{"compound": "Re₂K₄OCl₁₀", "space_group": "#139", "method": "r2SCAN+rVV10", "shear modulus G [GPa]": 12, "elastic modulus (E) [GPa]": 29}